First-principles data

With r²SCAN, we obtain for cubic Ga3Ag3Te2O12 (Ia-3d) a shear elastic modulus of 50 GPa and an E of 132 GPa.
Calculations on orthorhombic ZnF2 (Pnma) with r²SCAN yield a shear elastic modulus of 23 GPa and an E of 56 GPa. When ZnF2 (P42/mnm) is measured, the shear modulus is 39.4 GPa.